First-principles data

TaB2 on Ge(001); r²SCAN with HSE06 band edges (remark: this method failed its lab check); electron barrier 0.60 eV; hole barrier 0.05 eV
VRh3/zinc selenide (110); r²SCAN with HSE06 band edges (remark: this method failed its lab check); electron barrier 0.92 eV; hole barrier 1.37 eV
Sc5Sn3/cadmium sulfide (000-1); r²SCAN with HSE06 band edges (remark: this method failed its lab check); electron barrier -0.01 eV; hole barrier 2.17 eV
Ru2Si/silicon(001), with segregated In; r²SCAN with HSE06 band edges (remark: this method failed its lab check); electron barrier 0.52 eV; hole barrier 0.60 eV